1. trigonal Ti$_{2}$C [P-3m1]: r2SCAN permittivity at 633 nm (ε1) 3.9, permittivity at 633 nm (ε2) 10